Computed values

formula	system	functional	remark	BE(Mo 3d5/2) relative to the Fermi edge with single-line experimental calibration [eV]	ΔE_B(Mo 3d5/2) relative to the substrate line [eV]
Mo(110), with half a layer of O in threefold hollows (2×1)	surface Mo atom (bonded to 2 O and 10 Mo, and to Cl of the adsorbate; 1.1 Å below the adsorbate-free surface's top heavy atom; one of 2 alike) beside intact adsorbed TaCl5, coverage 0.89 per nm²	PBEsol ΔSCF on r²SCAN+rVV10 geometries	its lab check passed, but had no case like this; at best metastable, as a reacted form is lower	228.26	0.37